PBEsol on HSE06 geometries predicts that a substitutional platinum impurity adjacent to a substitutional arsenic impurity (Pt_Si–As_Si) in diamond cubic Si (charge 0, spin 1/2, about Cs symmetry, nucleus: Si with 4 Si at 2.35 to 2.36 Å, 5.95 Å from the atom with the most spin, mean of 2 alike) (remark: the isotropic part lacks core polarization) has an isotropic hyperfine constant a(²⁹Si) of -37.0 MHz and a ²⁹Si anisotropic hyperfine parameter b (with A∥ = a + 2b) of -3.90 MHz.

PBEsol on HSE06 geometries predicts that a carbon-site vacancy adjacent to a boron-on-carbon substitution (V_C–B_C) in 4H-SiC (4H polytype, charge 0, spin 1/2, on the quasi-cubic site of C and the quasi-cubic site of C, about C1 symmetry, nucleus: Si with 3 C at 1.87 to 1.92 Å, 3.21 Å from the atom with the most spin) (remark: the isotropic part lacks core polarization) has an isotropic hyperfine constant a(²⁹Si) of -164 MHz and a ²⁹Si anisotropic hyperfine parameter b (with A∥ = a + 2b) of -17.4 MHz.

r2SCAN on HSE06 geometries gives Y on Si's site in beta-Si3N4 in P63/m (charge 0, spin 1/2, about Cs symmetry, nucleus: Si with 4 N at 1.73 to 1.75 Å, 3.32 Å from the atom with the most spin, mean of 4 alike) (remark: the isotropic part lacks core polarization) an isotropic hyperfine constant a(²⁹Si) of 4.90 MHz and a ²⁹Si anisotropic hyperfine parameter b (with A∥ = a + 2b) of -0.49 MHz.